| Crystal | Space group | Functional | Average volume of potassium atoms by Bader partitioning [Å^3] | Average volume of sodium atoms by Bader partitioning [Å^3] | Average volume of indium atoms by Bader partitioning [Å^3] | Average volume of chlorine atoms by Bader partitioning [Å^3] |
|---|---|---|---|---|---|---|
| monoclinic K2NaInCl6 | P2_1/c, no. 14 | r²SCAN+rVV10 | 21.1 | 8.9 | 13.4 | 32.9 |